DFT results

Compound & Symmetry & Case & Theory & Strain-induced change in total energy [meV atom⁻¹] & Half-trace of the in-plane stress tensor (compression negative) [GPa] \\
\hline
ordered Sn0.75Ge0.25S0.5Se1.5 & P-3m1, #164 & (0001) in-plane biaxial strain of -0.8% & PBE+D3(BJ) & 1.267 & -1.042 \\